Simulation summary

Q: What does DFT (LDA) give for KAuH2 (space group R-3m) (remark: doubtful: it relaxed to a cell whose proportions differ from the given one's by over 8%)?
A: The elastic constant C44 is 3.60 GPa.

Task: estimate the PET-OMat-S (machine-learned potential) result for InAl3Sb3As (space group P3m1).
Answer: elastic constant C44 22.29 GPa, Poisson's ratio (Hill average) 0.277, Vickers hardness (empirical estimate) 3.767 GPa, longitudinal speed of sound in a polycrystal 4.287 km/s, transverse speed of sound in a polycrystal 2.379 km/s and elastic Debye temperature 254.1 K

Q: What does SevenNet-l3i5 (machine-learned potential) give for Cd3Zn4Se7 (space group R3m)?
A: The elastic constant C44 is 14.42 GPa, the Poisson's ratio (Hill average) is 0.346, the longitudinal speed of sound in a polycrystal is 3.732 km/s, the transverse speed of sound in a polycrystal is 1.811 km/s and the elastic Debye temperature is 203.9 K.

Q: What does PET-OMat-S (machine-learned potential) give for Hf2Cr3Pt (space group R-3m)?
A: The elastic constant C44 is 85.11 GPa, the Poisson's ratio (Hill average) is 0.310, the longitudinal speed of sound in a polycrystal is 4.663 km/s, the transverse speed of sound in a polycrystal is 2.445 km/s and the elastic Debye temperature is 327.3 K.

Q: What does DFT (r2SCAN) give for zirconium orthogermanate (space group I4_1/amd)?
A: The elastic constant C44 is 91.62 GPa, the highest zone-centre vibration of the computed cell is 905.5 cm⁻¹, the Poisson's ratio (Hill average) is 0.314, the longitudinal speed of sound in a polycrystal is 7.897 km/s, the transverse speed of sound in a polycrystal is 4.115 km/s and the elastic Debye temperature is 602.0 K.

Q: What does PET-MAD-S 1.6 (machine-learned potential) give for Mg2Ir3Sb (space group P-3m1)?
A: The elastic constant C44 is 73.82 GPa, the Poisson's ratio (Hill average) is 0.271, the longitudinal speed of sound in a polycrystal is 4.457 km/s, the transverse speed of sound in a polycrystal is 2.497 km/s and the elastic Debye temperature is 333.0 K.

Q: What does PET-MAD-S 1.6 (machine-learned potential) give for Sc2Au2CuZnAl2 (space group P-4m2)?
A: The elastic constant C44 is 39.52 GPa, the Poisson's ratio (Hill average) is 0.368, the longitudinal speed of sound in a polycrystal is 4.158 km/s, the transverse speed of sound in a polycrystal is 1.903 km/s and the elastic Debye temperature is 250.5 K.

Q: What does MACE-MPA-0 (machine-learned potential) give for Nb2Si3C5 (space group P3m1)?
A: The elastic constant C44 is 61.38 GPa, the Poisson's ratio (Hill average) is 0.306, the longitudinal speed of sound in a polycrystal is 7.505 km/s, the transverse speed of sound in a polycrystal is 3.966 km/s and the elastic Debye temperature is 573.9 K.

Task: estimate the MACE-MPA-0+D3(BJ) (machine-learned potential) result for CaZn3O4 (space group R-3m).
Answer: elastic constant C44 55.02 GPa, Poisson's ratio (Hill average) 0.346, longitudinal speed of sound in a polycrystal 6.356 km/s, transverse speed of sound in a polycrystal 3.084 km/s and elastic Debye temperature 466.4 K

Q: What does SevenNet-l3i5 (machine-learned potential) give for YCuOSe (space group P4/nmm)?
A: The elastic constant C44 is 12.12 GPa, the Poisson's ratio (Hill average) is 0.366, the longitudinal speed of sound in a polycrystal is 4.420 km/s, the transverse speed of sound in a polycrystal is 2.032 km/s and the elastic Debye temperature is 266.9 K.

Task: estimate the PET-MAD-S 1.6 (machine-learned potential) result for Mo2B (space group P-31m).
Answer: elastic constant C44 182.6 GPa, highest zone-centre vibration of the computed cell 739.0 cm⁻¹, Poisson's ratio (Hill average) 0.265, longitudinal speed of sound in a polycrystal 7.149 km/s, transverse speed of sound in a polycrystal 4.045 km/s and elastic Debye temperature 568.0 K
Experimentally, Mo2B (I4/mcm) has a Debye temperature of 478 K (calorimetric, low-temperature specific heat).

Q: What does PET-OMAD-S (machine-learned potential) give for TlAu2Sb (space group R-3m)?
A: The elastic constant C44 is 19.62 GPa, the Poisson's ratio (Hill average) is 0.434, the longitudinal speed of sound in a polycrystal is 2.369 km/s, the transverse speed of sound in a polycrystal is 0.810 km/s and the elastic Debye temperature is 96.00 K.

Task: estimate the DFT (PBEsol) result for Ca2PtAu (space group Fm-3m).
Answer: elastic constant C44 34.37 GPa, Poisson's ratio (Hill average) 0.315, longitudinal speed of sound in a polycrystal 3.422 km/s, transverse speed of sound in a polycrystal 1.780 km/s and elastic Debye temperature 213.4 K

Task: estimate the PET-OMAD-S (machine-learned potential) result for GaAl5N5P (space group R3).
Answer: elastic constant C44 78.05 GPa, Poisson's ratio (Hill average) 0.266, Vickers hardness (empirical estimate) 13.49 GPa, longitudinal speed of sound in a polycrystal 8.910 km/s, transverse speed of sound in a polycrystal 5.029 km/s and elastic Debye temperature 728.0 K

Task: estimate the SevenNet-0 (machine-learned potential) result for BaZn2GeSi (space group I4mm).
Answer: elastic constant C44 15.63 GPa, Poisson's ratio (Hill average) 0.377, longitudinal speed of sound in a polycrystal 3.529 km/s, transverse speed of sound in a polycrystal 1.566 km/s and elastic Debye temperature 188.6 K

Q: What does PET-OMat-S (machine-learned potential) give for Hg6S4SeTe (space group P3m1)?
A: The elastic constant C44 is 12.54 GPa, the Poisson's ratio (Hill average) is 0.352, the longitudinal speed of sound in a polycrystal is 2.909 km/s, the transverse speed of sound in a polycrystal is 1.391 km/s and the elastic Debye temperature is 151.3 K.

Task: estimate the MACE-MPA-0 (machine-learned potential) result for SrNiZnGe2 (space group I4mm).
Answer: elastic constant C44 38.81 GPa, Poisson's ratio (Hill average) 0.282, longitudinal speed of sound in a polycrystal 4.334 km/s, transverse speed of sound in a polycrystal 2.388 km/s and elastic Debye temperature 294.7 K

Q: What does MACE-MPA-0 (machine-learned potential) give for Nb4TaMo (space group P-3m1)?
A: The elastic constant C44 is 56.39 GPa, the Poisson's ratio (Hill average) is 0.438, the longitudinal speed of sound in a polycrystal is 4.788 km/s, the transverse speed of sound in a polycrystal is 1.597 km/s and the elastic Debye temperature is 207.3 K.

Task: estimate the PET-OMat-S (machine-learned potential) result for CsRbSe (space group P4_2/mmc).
Answer: elastic constant C44 3.78 GPa, Poisson's ratio (Hill average) 0.322, longitudinal speed of sound in a polycrystal 2.387 km/s, transverse speed of sound in a polycrystal 1.222 km/s and elastic Debye temperature 111.9 K

Task: estimate the MACE-MPA-0 (machine-learned potential) result for ZrTiCuIn (space group P4mm).
Answer: elastic constant C44 64.44 GPa, Poisson's ratio (Hill average) 0.326, longitudinal speed of sound in a polycrystal 4.485 km/s, transverse speed of sound in a polycrystal 2.281 km/s and elastic Debye temperature 289.0 K

Q: What does SevenNet-l3i5 (machine-learned potential) give for Ti2RhPtIn2 (space group P-6m2)?
A: The elastic constant C44 is 13.53 GPa, the Poisson's ratio (Hill average) is 0.431, the longitudinal speed of sound in a polycrystal is 4.110 km/s, the transverse speed of sound in a polycrystal is 1.427 km/s and the elastic Debye temperature is 186.2 K.

Task: estimate the MACE-MPA-0 (machine-learned potential) result for Mg3ZnNi2In3 (space group P-62m).
Answer: elastic constant C44 29.27 GPa, Poisson's ratio (Hill average) 0.324, longitudinal speed of sound in a polycrystal 4.000 km/s, transverse speed of sound in a polycrystal 2.042 km/s and elastic Debye temperature 259.3 K

Task: estimate the PET-OMat-S (machine-learned potential) result for Pt2CdGa2 (space group P-3m1).
Answer: elastic constant C44 30.54 GPa, Poisson's ratio (Hill average) 0.385, longitudinal speed of sound in a polycrystal 3.622 km/s, transverse speed of sound in a polycrystal 1.565 km/s and elastic Debye temperature 199.7 K

Q: What does PET-OMat-S (machine-learned potential) give for Cu2TlAlS4 (space group I-42m)?
A: The elastic constant C44 is 38.10 GPa, the Poisson's ratio (Hill average) is 0.318, the longitudinal speed of sound in a polycrystal is 4.564 km/s, the transverse speed of sound in a polycrystal is 2.360 km/s and the elastic Debye temperature is 286.6 K.

Task: estimate the PET-OMat-S (machine-learned potential) result for AgZr6Al (space group P4/mmm).
Answer: elastic constant C44 47.95 GPa, Poisson's ratio (Hill average) 0.307, longitudinal speed of sound in a polycrystal 4.641 km/s, transverse speed of sound in a polycrystal 2.448 km/s and elastic Debye temperature 294.3 K

Q: What does PET-MAD-S 1.6 (machine-learned potential) give for Nb4Ru (space group I4/m)?
A: The elastic constant C44 is 47.75 GPa, the Poisson's ratio (Hill average) is 0.327, the longitudinal speed of sound in a polycrystal is 4.872 km/s, the transverse speed of sound in a polycrystal is 2.470 km/s and the elastic Debye temperature is 319.6 K.
Measurements on Nb0.8Ru0.2 (alloy, Im-3m) find a Debye temperature of 330 K.

Q: What does PET-MAD-S 1.6 (machine-learned potential) give for Li2CdZnAs2 (space group R3m)?
A: The elastic constant C44 is 35.20 GPa, the Poisson's ratio (Hill average) is 0.216, the longitudinal speed of sound in a polycrystal is 4.576 km/s, the transverse speed of sound in a polycrystal is 2.755 km/s and the elastic Debye temperature is 340.8 K.

Task: estimate the PET-OMat-S (machine-learned potential) result for GaAlAsSb (space group R3m).
Answer: elastic constant C44 29.23 GPa, Poisson's ratio (Hill average) 0.248, Vickers hardness (empirical estimate) 4.751 GPa, longitudinal speed of sound in a polycrystal 4.568 km/s, transverse speed of sound in a polycrystal 2.644 km/s and elastic Debye temperature 291.0 K

Task: estimate the MACE-MPA-0 (machine-learned potential) result for MgZn5S3Se3 (space group P3m1).
Answer: elastic constant C44 20.06 GPa, Poisson's ratio (Hill average) 0.318, longitudinal speed of sound in a polycrystal 4.694 km/s, transverse speed of sound in a polycrystal 2.426 km/s and elastic Debye temperature 286.3 K

Q: What does PET-OMat-S (machine-learned potential) give for Pt2Ni2GeSi (space group P4mm)?
A: The elastic constant C44 is 39.23 GPa, the Poisson's ratio (Hill average) is 0.381, the longitudinal speed of sound in a polycrystal is 4.543 km/s, the transverse speed of sound in a polycrystal is 1.991 km/s and the elastic Debye temperature is 281.8 K.

Q: What does PET-OMat-S (machine-learned potential) give for ZrSc7Sn4 (space group I-42m)?
A: The elastic constant C44 is 28.46 GPa, the Poisson's ratio (Hill average) is 0.279, the longitudinal speed of sound in a polycrystal is 4.710 km/s, the transverse speed of sound in a polycrystal is 2.610 km/s and the elastic Debye temperature is 300.2 K.

Task: estimate the SevenNet-l3i5 (machine-learned potential) result for LaHf2Zn (space group P4/mmm).
Answer: elastic constant C44 30.11 GPa, Poisson's ratio (Hill average) 0.376, longitudinal speed of sound in a polycrystal 3.256 km/s, transverse speed of sound in a polycrystal 1.452 km/s and elastic Debye temperature 170.4 K